non-crystalline InGaZnO₄, Zn atom (bonded to 4 O at 1.92 to 2.13 Å), defect-free, melt-quenched sample 8
functional: r2SCAN
remark: such values missed their lab check; a learned potential made the glass
C_Q(⁶⁷Zn): 30.4 MHz
quadrupolar asymmetry parameter η_Q: 0.54